Calculated properties

1. amorphous phase of Ta₃N₅, reaction Ta-N + HBr → Ta-Br + H-N of one molecule with one Ta-N bond, after reaction at one 2 Å bond chosen for a low-lying TS, a site with 5 N neighbors on the attacked Ta and 3 Ta on the leaving N, at 113° and 137° to the bond: r²SCAN+rVV10 (remark: a learned potential made the glass; other bonds change too; the molecule splits at another bond first; the attacked bond doesn't fully break) distance from the attacked Ta to the leaving N 2.17 Å, distance from the attacked Ta to the molecule's Br 3.09 Å, distance from the molecule's Br to the transferred H 2.84 Å, distance from the leaving N to the transferred H 1.05 Å